DFT results

| formula | system | method | remark | (+1/0) CTL above the VBM [eV] | (0/-1) CTL above the VBM [eV] | (-1/-2) CTL above the VBM [eV] |
|---|---|---|---|---|---|---|
| amorphous Ta2O5 | Mo on Ta's site, mean over sites | DFT (r2SCAN) | the same calculation in HSE06 failed its lab check; a learned potential made the glass | 2.30 | 2.92 | 3.53 |